{"compound": "Pt2CdZn", "space_group": "P4/mmm", "method": "r2SCAN+D3(BJ)-ATM+SOC", "calculated Eg [eV]": 0.0}
{"compound": "rhombohedral YMg2SbO6", "space_group": "R3, rhombohedral", "method": "SG4", "electron effective mass m* [m_e]": 0.42}
{"compound": "monoclinic AuAlS2", "space_group": "P2/c, monoclinic", "method": "r2SCAN", "remark": "without LO-TO splitting", "highest optical phonon frequency at Γ [cm-1]": 440}
{"compound": "Sc2FeCuCo4C2", "space_group": "I4/mmm", "method": "HSE06", "mean density of states in a window of roughly ±0.2 eV centred on EF [states/eV per atom]": 0.381}
{"compound": "tetragonal ZrGeO4", "space_group": "I4_1/a, tetragonal", "system": "(100) plane strained biaxially by +0.8%", "method": "PET-OMAD-S (machine-learned potential)", "lowest zone-center optical phonon frequency (negative if imaginary) [cm-1]": 157.6}
{"compound": "NaSrInF6", "space_group": "P312", "method": "SCAN", "remark": "doubtful: it includes the strain energy of another functional's geometry", "formation energy from the elements [eV/atom]": -3.3}
{"compound": "rhombohedral NaBi2TaO6", "space_group": "R3, rhombohedral", "system": "(10-10) plane strained biaxially by -1.5%", "method": "r2SCAN", "mean atomic volume [Å3/atom]": 14}
{"compound": "hexagonal BaPt3Ni2", "space_group": "P6/mmm, hexagonal", "method": "PBEsol+DMFT", "largest long-lived d-shell local moment in the paramagnetic state [Bohr magnetons]": 0.414, "largest unscreened (instantaneous) d-shell local moment [Bohr magnetons]": 1.029, "ratio of the quasiparticle effective mass to the band mass": 1.973}
{"compound": "Nb2AsP", "space_group": "Pc", "method": "B3LYP", "mean atomic volume [Å3/atom]": 17}
{"compound": "trigonal WSeTe", "space_group": "P-3m1, trigonal", "method": "r2SCAN+rVV10", "mean density of states in a window of roughly ±0.2 eV centred on EF [states/eV per atom]": 0.343}
{"compound": "hexagonal SrAuP", "space_group": "P-6m2, hexagonal", "method": "PBEsol", "bulk elastic modulus [GPa]": 74}
{"compound": "Ca2HgO2Cl2", "space_group": "C2/m", "method": "PBEsol", "static dielectric constant κ": 8}